When Se substituting for O (Se_O) (site 4 of 6) in Ta₂GeO₆ (space group Cc) (substitution level 1/24) is calculated with r2SCAN meta-GGA, the energy of substitution is 6.34 eV.
When Sn substituting for Ge (Sn_Ge) in LaMnGe (space group P4/nmm) (substitution level 1/8) is calculated with DFT (PBEsol), the energy of substitution is 0.69 eV.
We ran r2SCAN+rVV10 on Ta substituting for Y in Mg3Y3Ir2Zn (space group P31m) (1 in 9) (remark: doubtful: it includes the strain energy of another functional's geometry) and found that its energy of substitution is 1.73 eV.
We ran TM on Ge substituting for Pb (Ge_Pb) (6-fold site) in shandite-type Pd₃Pb₂Se₂ (substitution level 1/8) (remark: doubtful: it includes the strain energy of another functional's geometry) and found that its energy of substitution is 0.79 eV.
When Ga substituting for Zn in MgSc2Zn (space group P4mm) (1 in 8) is calculated with r2SCAN meta-GGA, the energy of substitution is -0.47 eV.
We ran MACE-MPA-0 (machine-learned potential) on C substituting for N (C_N) in CaRuBN (space group P4/nmm) (substitution level 1/8) and found that its energy of substitution is 3.07 eV.
We ran DFT (PBEsol) on Si substituting for Ga (site 3 of 4) in Ga2AlAsSb2 (space group Pm) (1 in 8) (remark: doubtful) and found that its energy of substitution is 1.07 eV.
When P substituting for O (P_O) in NaPt₃O₄ (space group Pm3̄n) (substitution level 1/16) is calculated with MS-PBEl (remark: doubtful: it includes the strain energy of another functional's geometry), the energy of substitution is 1.95 eV.